Calculated properties

Ta2Ir2Au (P4/mbm, no. 127) / DFT-r2SCAN / Ta-5d N(E_F) per eV per Ta atom 0.78 / Ir-5d N(E_F) per eV per Ir atom 0.30 / Au-5d N(E_F) per eV per Au atom 0.12
IrZn7 (Fm-3m, no. 225) / DFT-r2SCAN / 5d orbital population per Ir atom (occupied states) 8.6 / Ir 5d-band center vs. E_F (occupied states) -2.87 eV / 3d orbital population per Zn atom (occupied states) 10 / Zn 3d-band center vs. E_F (occupied states) -7.96 eV
pyrochlore Tl2Ge2O7 / r2SCAN shifted to the HSE06 gap / direct absorption coefficient at 589 nm 0.041 per μm / ideal solar conversion efficiency of a 0.5 micron thick PV cell without phonon-assisted absorption 9.9 %
Ta4CuGa (I422, no. 97) / DFT-r2SCAN / elastic shear modulus 115 GPa / E 292 GPa / Poisson coefficient 0.27 / ρ 14.5 g/cc / bulk modulus 210 GPa / elastic anisotropy (universal index) 0.15
YPdCuGe2 (I-4m2, no. 119) / DFT-r2SCAN / single-crystal elastic constant C11 179 GPa / single-crystal elastic constant C12 64.0 GPa / single-crystal elastic constant C13 99.4 GPa / single-crystal elastic constant C33 186 GPa / single-crystal elastic constant C44 56.0 GPa / single-crystal elastic constant C66 42.6 GPa
K4P2S6·4H2O (P21/c) / DFT-HSE06 / theoretical lowest direct bandgap 4.08 eV / bandgap calculated with spin–orbit coupling (SOC) 4.04 eV
CaMn2HfO6 (R3, no. 146) / r2SCAN+U / Pugh's ratio B/G 2.18 / compressional wave velocity 6.25 km s⁻¹ / transverse sound velocity 3.33 km s⁻¹ / average acoustic velocity 3.72 km s⁻¹ / θ_D 490 K / minimum phonon thermal conductivity 1.4 W/m·K
Ca2Cu3ZnGe4 (P-4m2, no. 115) / DFT-r2SCAN (remark: metallic, and in good metals electrons carry most of the heat) / Pugh's ratio B/G 2.30 / compressional wave velocity 4.72 km s⁻¹ / transverse sound velocity 2.48 km s⁻¹ / average acoustic velocity 2.77 km s⁻¹ / θ_D 317 K / minimum phonon thermal conductivity 0.80 W/m·K